Relaxed structures from a DFT study of the recoil ejection of NH3 from the surface of initially bare TiN(100), then modified (added H: 22.4 per nm²)

They can include metastable forms, forms that only their symmetry keeps from distorting, and reference structures, such as a clean host or a free molecule. Many lattices were held, and may come from another functional. Learned potentials proposed many of the starting structures, and made any amorphous part.

A slab (16 H, 32 N and 32 Ti atoms), relaxed in r2SCAN with the first 32 atoms held:
80
Lattice="8.4487 0 0 0 8.4487 0 0 0 23.2" pbc="T T F"
N 0 0 2
Ti 2.112 0 2
N 4.224 0 2
Ti 6.337 0 2
Ti 0 2.112 2
N 2.112 2.112 2
Ti 4.224 2.112 2
N 6.337 2.112 2
N 0 4.224 2
Ti 2.112 4.224 2
N 4.224 4.224 2
Ti 6.337 4.224 2
Ti 0 6.337 2
N 2.112 6.337 2
Ti 4.224 6.337 2
N 6.337 6.337 2
Ti 0 0 4.112
N 2.112 0 4.112
Ti 4.224 0 4.112
N 6.337 0 4.112
N 0 2.112 4.112
Ti 2.112 2.112 4.112
N 4.224 2.112 4.112
Ti 6.337 2.112 4.112
Ti 0 4.224 4.112
N 2.112 4.224 4.112
Ti 4.224 4.224 4.112
N 6.337 4.224 4.112
N 0 6.337 4.112
Ti 2.112 6.337 4.112
N 4.224 6.337 4.112
Ti 6.337 6.337 4.112
Ti 4.22 2.106 6.235
Ti 2.111 4.245 6.242
Ti 0.018 6.344 6.245
N 0.001 0.001 6.265
Ti 0.012 2.113 6.277
N 2.118 2.104 6.269
N 6.342 2.111 6.257
N 4.227 4.225 6.26
Ti 6.334 4.233 6.273
N 8.442 4.228 6.251
N 2.107 6.343 6.268
Ti 4.193 6.337 6.29
N 6.327 6.338 6.264
Ti 2.108 8.425 6.295
N 4.223 8.444 6.262
Ti 6.342 8.441 6.288
H 2.117 4.215 8.124
H 4.342 2.004 8.196
H 8.327 6.466 8.217
Ti 2.116 2.084 8.331
Ti 4.271 4.238 8.305
Ti 8.373 4.187 8.291
N 2.119 0.023 8.394
N 6.337 0.003 8.382
Ti 8.447 0.142 8.393
Ti 6.454 2.105 8.363
N 0.06 2.17 8.449
N 6.328 4.222 8.436
N 4.172 6.285 8.441
Ti 6.213 6.343 8.368
Ti 4.239 8.333 8.38
Ti 2.106 6.378 8.476
H 3.207 3.184 9.521
H 0.922 5.166 9.476
H 4.27 0.1 10.236
H 8.425 8.335 10.238
N 6.246 1.933 10.599
N 6.435 6.54 10.598
H 5.431 1.311 10.721
N 2.243 6.779 10.683
H 7.255 7.164 10.693
H 3.045 7.415 10.807
H 7.079 1.424 10.905
H 5.612 7.074 10.893
H 1.389 7.319 10.866
H 6.124 2.766 11.168
H 6.553 5.722 11.191
H 2.299 5.989 11.32
